TaMn$_{4}$Al$_{3}$ intermetallic (P4/mmm) was studied in HSE06 (remark: doubtful: the cell is unstable against strain in DFT), where its bulk modulus B$_{0}$ equals 91 GPa. CaGeTe$_{2}$ (P4/mmm) was studied in vdW-DF-cx (remark: doubtful: the differences between the cells may be largely numerical noise or rounding), where its bulk modulus B$_{0}$ equals 46 GPa. Sc$_{5}$PtAg$_{4}$ intermetallic (P4/mmm) was studied in PET-OMat-S (machine-learned potential), where its bulk modulus B$_{0}$ equals 85 GPa. Within SevenNet-l3i5 (machine-learned potential), CeSeF (P63/mmc) is found to have a bulk modulus B$_{0}$ of 73 GPa. Within PET-OMat-S (machine-learned potential), Mn$_{3}$FePt$_{4}$ intermetallic (P4/mmm) (remark: not the ground state) is found to have a bulk modulus B$_{0}$ of 165 GPa. Within PET-OMAD-S (machine-learned potential), AgBGe4N4 (P-43m) (remark: doubtful: the cell is unstable against strain in DFT) is found to have a bulk modulus B$_{0}$ of 33 GPa. Within r2SCAN, BaAu$_{2}$ intermetallic (Cmmm) is found to have a bulk modulus B$_{0}$ of 51 GPa. hafnium selenide (Hf$_{2}$Se$_{3}$) (C2/m) was studied in PBEsol, where its bulk modulus B$_{0}$ equals 76 GPa.